zinc-blende Si0.5Ge0.5, under 4 GPa by GW (G0W0 from PBEsol) → computed electronic band gap 0.91 eV [observed: Si0.5Ge0.5 (alloy, amorphous): optical gap = 1.45 eV (film, hydrogenated a-Si,Ge:H, about 50 at.% Ge, glow discharge, Tauc plot)]
Pb2HfSnO6 [P4/mmm, No. 123] by PBEsol (remark: without LO-TO splitting) → ω_max(Γ) 758 cm-1
AlB2-type tantalum diboride [P6/mmm, No. 191], (0001) in-plane biaxial strain of +1.5%, no out-of-plane cell relaxation by PET-OMat-S (machine-learned potential) (remark: without LO-TO splitting) → ω_max(Γ) 720 cm-1
NaAlSi [P4/nmm], +1% biaxial strain in the (110) plane, other dimensions held by PET-OMat-S (machine-learned potential) → lowest zone-center optical phonon frequency (negative if imaginary) 107.7 cm-1
LiTiV2O6 [Cm] by r2SCAN → largest local magnetic moment (spin contribution) 1.530 μ_B
ScBi2FeO6 [R3, No. 146], ε_biax = -1.2% in the (0001) plane by PET-OMat-S (machine-learned potential) → volume 13.3 Å³/atom
InSbSe2Te [R3m] by PBE+D3(BJ) → computed min. direct gap 0.953 eV
ZnIn2GeO6 [P-6m2, No. 187], at the lattice parameters of ZnIn2SnO6 by HSEsol → computed electronic band gap 0.36 eV
TeMoO6 [P4/mmm, No. 123], under 10 GPa by PBE (remark: doubtful) → computed electronic band gap 0.63 eV
Ti3Co3Ge2Si [P-62m, No. 189], ε_biax = +1% in the (0001) plane by PBE → volume 13.6 Å³/atom
Ti4InAlC2 [P-6m2, No. 187] by PBE+SOC → computed electronic band gap 0.00 eV
WMoS2Se2 [P-6m2], at 2 GPa by GFN1-xTB (tight binding) (remark: without LO-TO splitting) → ω_max(Γ) 403 cm-1
LaAlS3 [I-4m2, No. 119] by PBE → electron effective mass m* 0.47 m₀
Al3N2P [P3m1, No. 156] by r2SCAN → formation energy per atom -1.03 eV atom⁻¹
Pb4TiRuTa2O12 [I4/mmm, No. 139] by MACE-MPA-0 (machine-learned potential) → VRH shear modulus G 61.05 GPa, Young's modulus E in the Hill approximation 163.5 GPa, C11 258.1 GPa, C12 147.6 GPa, C13 117.8 GPa, C33 242.9 GPa
CaMnSnO4 [Imma] by rigid-ion Morse (force field) (remark: without LO-TO splitting) → ω_max(Γ) 758 cm-1